{"formula": "Rh(CH2CHCH2)(CO)2 adsorbed on Si-terminated MnP-type RhSi(011) (axes b < a < c) precovered with 3.8 CH2CHCH2 per nm²", "case": "1.58 nm² cell", "xc": "rev-vdW-DF2", "remark": "the layer has a lower arrangement that the search missed", "closest Rh(ads)–Si(surf) contact [Å]": 2.44, "shortest bond from adsorbate Rh to surface Rh [Å]": 2.73, "closest C(ads)–Si(surf) contact [Å]": 1.94, "closest C(ads)–Rh(surf) contact [Å]": 2.02, "longest intra-adsorbate Rh-C bond length [Å]": 2.31, "longest C-C bond length in the adsorbate [Å]": 1.50}